Compound; Space group; Case; Functional; Remark; m_e* [m₀]
MgTlAsCl6; P312; -; LDA; -; 1.40
BeS₂Zn; I-42d, No. 122; -; PBEsol; -; 0.39
BeHgCdSe3; Imm2; -; r²SCAN; -; 0.10
Sr4Br7Cl; P-43m; -; PBEsol+D3(BJ); -; 0.31
HgMg₄S₅; R3m, No. 160; -; r²SCAN; -; 0.26
Cd₂Hg₃S₈Zn₃; P3m1, No. 156; -; r²SCAN; -; 0.12
BLiO₄Sn; I-4, No. 82; -; r²SCAN; -; 0.55
AgCl₄Cs₅; I4/mmm, No. 139; -; PBEsol; -; 0.36
FrLuS2; P63/mmc; -; r2SCAN+SOC; -; 0.44
AgBC₄NP₃; R3m, No. 160; -; PBEsol+D3(BJ); doubtful; 1.79
BCa₃O₃P; P6₃/mmc, No. 194; -; r²SCAN; doubtful; 0.92
KNO3; R3m; +1% biaxial strain in the (10-10) plane; r2SCAN+D3(BJ); -; 2.88